Calculated properties

Calculations on Te-doped 2H-MoSe2 (P63/mmc) with 1% of Se sites substituted (3.2×10²⁰ cm⁻³) (bulk layered crystal, periodic array of neutral dopants, at the undoped r2SCAN+rVV10 lattice, site symmetry 3m) with r2SCAN+rVV10 (remark: not checked against measurements) yield a mean nearest-neighbor distance of Te of 2.698 Å, a displacement of Te from the lattice site of 0.21 Å and a mean nearest-neighbor distance of the replaced atom in the undoped host of 2.530 Å.